Simulation summary

Formula, Space group, Functional, ΔEf [eV/atom]
CdSiN2, P-6m2, SevenNet-0 (machine-learned potential), 0.62